Computed values

[PBE0-D3(BJ)/SMD//B3LYP-D4] Si(SiH3)2(OH)-GeH3 + HO2⁻ reaction in aqueous solution (Si–Ge bond oxidation, SiGe cluster model), stepwise oxidation mechanism, 3 additional explicit waters, etchant concentration 1 mol/L (remark: this method missed its lab check; ωB97M-V's barriers for Ge and SiGe are far above those from measured etch rates): Δ‡G at 25 °C (greatest increase from the reactants or any preceding local minimum) = 25.3 kJ/mol, decadic logarithm of the Eyring–Polanyi rate per bond in s⁻¹ at 25 °C with etchant at 1 mol dm⁻³ = 8.4